DFT results

| Crystal | Symmetry | Case | Theory | Remark | Result |
|---|---|---|---|---|---|
| B2 Ti1 | P6/mmm, no. 191 | substitutional Ge impurity at the B site, chemical potentials bounded by the elemental phases or spontaneous vacancy formation, competing compounds not considered | PBEsol on r2SCAN geometries | not checked against measurements; may not be converged with the cell's size | dissolution energy of Ge from bulk Ge (Ti-rich) 2.60 eV; dissolution energy of Ge from bulk Ge (B-rich) 4.30 eV |
| TiSi | Pnma | interstitial Zn | RPBE on r2SCAN geometries | not checked against measurements | solution energy of Zn relative to bulk Zn 3.71 eV |
| Ni3Si | Pm-3m | interstitial P, most stable site, P next to 6 Ni and 2 Si, P taken from P2 gas | r2SCAN meta-GGA | not checked against measurements; the small cell strains the interstitial, raising its energy | solution energy without ZPE correction 1.99 eV; zero-point-corrected energy of solution ΔE$_{sol}$ 2.04 eV |
| one Be interstitial in porous carbon-doped oxide (SiCOH) with a methyl-to-Si ratio of 2/3 | - | charge q = +2, E$_{F}$ − E$_{VBM}$ = E$_{g}$/2, mean of the per-cell minimum-energy sites | r2SCAN meta-GGA | not checked against measurements; the glass is a bond-switching model | solution energy relative to bulk Be 2.06 eV; insertion energy relative to an isolated Be atom -1.74 eV |
| CaMgSi$_{2}$O$_{6}$ (amorphous) | - | one Ar atom, guest in the most stable position of one cell, its centre 1.71 Å from the nearest atom of the empty glass, nearest guest–host pair Ar–O at 2.68 Å | r2SCAN on r2SCAN+rVV10 geometries | not checked against measurements; a learned potential made the glass; bonds of the glass change | incorporation energy relative to the isolated gas species (negative if bound) 1.02 eV |
| N1 V1 | P$\bar{6}$m2, no. 187 | substitutional Ge impurity at the N site | optB86b-vdW on r2SCAN geometries | not checked against measurements | defect formation energy of dissolved Ge, chemical potentials set by bulk Ge and N$_{2}$ 7.65 eV |
| Ti2CN | I41/amd | interstitial Fe, an ordered alloy | r2SCAN meta-GGA | not checked against measurements | solution energy of Fe relative to bulk Fe 6.49 eV |
| N1 Nb2 | P$\bar{3}$1m, no. 162 | substitutional Be impurity at the N site, lowest-energy inequivalent site | optB86b-vdW on r2SCAN geometries | not checked against measurements | defect formation energy of dissolved Be, chemical potentials set by bulk Be and N$_{2}$ 4.17 eV |